Calculated properties

Calculations on ThPtGe (thorium platinum germanide) in P6$_3$mc with PBEsol, harmonic yield a lowest Γ-point optical phonon frequency (PBEsol, negative if imaginary) of 74 cm⁻¹, a highest zone-centre vibrational frequency in PBEsol neglecting LO–TO splitting of 217 cm⁻¹, a lowest phonon frequency at cell-doubling q-points (PBEsol, negative if imaginary) of 38 cm⁻¹, a most negative phonon frequency (PBEsol, 0 if no imaginary modes) of 0 cm⁻¹, a PBEsol highest phonon frequency ω$_{max}$ of 237 cm⁻¹ and a PBEsol mean phonon frequency ⟨ω⟩ of 118 cm⁻¹.